Simulation summary

| Formula | Symmetry | Method | Result | experiment |
|---|---|---|---|---|
| Sb | Cmce, no. 64 | r2SCAN+rVV10 | volumetric mass density 6.32 g/cm^3; energy above the convex hull of competing phases 39 meV atom⁻¹; E_coh 2.76 eV atom⁻¹; Fermi-level density of states 0.08 per eV per atom | Sb (R-3m): cohesive energy = 262.3 kJ/mol (sublimation enthalpy at 298 K); Sb (grey, R-3m): density = 6.68 g/cm³ (293 K) |
| NbRhP | Pnma, no. 62 | DFT-PBE | volumetric mass density 8.74 g/cm^3; energy above the convex hull of competing phases -68 meV atom⁻¹; E_coh 6.32 eV atom⁻¹; Fermi-level density of states 0.68 per eV per atom | - |
| Rb2MnCl4 | P2_1/m, no. 11 | DFT-PBE | volumetric mass density 2.53 g/cm^3; energy above the convex hull of competing phases -10 meV atom⁻¹; E_coh 3.25 eV atom⁻¹ | Rb2MnCl4 (K2NiF4 type, I4/mmm): density = 2.97 g/cm³ (immersion) |
| CsAu | P-62m, no. 189 | DFT-r2SCAN | volumetric mass density 6.47 g/cm^3; E_coh 2.34 eV atom⁻¹ | CsAu (CsCl type, Pm-3m): density = 7.065 g/cm³ |
| γ-CsPbI3 | Pnma, no. 62 | r2SCAN+rVV10 | volumetric mass density 5.12 g/cm^3; energy above the convex hull of competing phases 26 meV atom⁻¹; E_coh 2.82 eV atom⁻¹ | - |
| BaTiF6 | R-3m | DFT-r2SCAN | volumetric mass density 4.34 g/cm^3; energy above the convex hull of competing phases -96 meV atom⁻¹; E_coh 5.47 eV atom⁻¹ | - |
| YBiO2Br2 | P4mm | r2SCAN+rVV10 | volumetric mass density 6.66 g/cm^3; energy above the convex hull of competing phases 4 meV atom⁻¹; E_coh 4.87 eV atom⁻¹ | - |
| LiMoO2 | R-3m | r2SCAN+U | volumetric mass density 5.53 g/cm^3; energy above the convex hull of competing phases -39 meV atom⁻¹ | - |
| BaVMnH6 | Ima2, no. 46 | DFT-r2SCAN | volumetric mass density 4.25 g/cm^3; E_coh 3.01 eV atom⁻¹ | - |
| Li5Co2F12 | P312, no. 149 | r2SCAN+U | volumetric mass density 3.50 g/cm^3; energy above the convex hull of competing phases 23 meV atom⁻¹ | - |
| Rb2LiFeF6 | Fm-3m, no. 225 | r2SCAN+U | volumetric mass density 4.19 g/cm^3 | - |
| Ba3In2O5Cl2 | I4/mmm, no. 139 | DFT-r2SCAN | volumetric mass density 5.79 g/cm^3; energy above the convex hull of competing phases -4 meV atom⁻¹; E_coh 4.83 eV atom⁻¹ | - |
| ZrNi4Sn | F-43m, no. 216 | DFT-PBEsol | volumetric mass density 9.25 g/cm^3; Fermi-level density of states 0.99 per eV per atom | - |
| SmReB2 | Pnma, no. 62 | DFT-r2SCAN | volumetric mass density 11.35 g/cm^3; energy above the convex hull of competing phases 31 meV atom⁻¹; Fermi-level density of states 0.11 per eV per atom | - |
| NbC | P63/mmc | DFT-r2SCAN | volumetric mass density 7.77 g/cm^3; energy above the convex hull of competing phases 18 meV atom⁻¹; E_coh 7.65 eV atom⁻¹; Fermi-level density of states 0.24 per eV per atom | NbC (B1, Fm-3m): cohesive energy = 1570 kJ/mol; NbC (face-centred cubic, Fm-3m): density = 7.82 g/cm³ |
| LiTaN2 | R-3m, no. 166 | DFT-r2SCAN | volumetric mass density 8.61 g/cm^3; E_coh 6.01 eV atom⁻¹ | - |